[HSE06] orthorhombic SnMgSr (Pnma, orthorhombic), Sn 3d5/2 level (remark: The crystal has few states at the Fermi level, so the lifted electron may raise that level in the supercell, and the energy with it. In r2SCAN such crystals' lines lay up to 0.8 eV above those with the electron taken out): binding energy from the Fermi level = 482.01 eV
[r2SCAN] half-Heusler SnPdHf: rms displacement along one axis at 0 K (Hf) = 0.030 Å, rms displacement along one axis at 0 K (Pd) = 0.034 Å, rms displacement along one axis at 0 K (Sn) = 0.033 Å